Simulation summary

HSE run on regular Si-Si bond + 2 Cl, SiO2/Si(001) interface, model 2, 1.9 Å from interface 1 on the Si side (remark: one site in one model; the defect moves or rebonds away from this site; this method missed its lab check) finished: isotropic part of the 29Si hyperfine tensor at the atom with the largest spin, charge state -1 = -81.1 MHz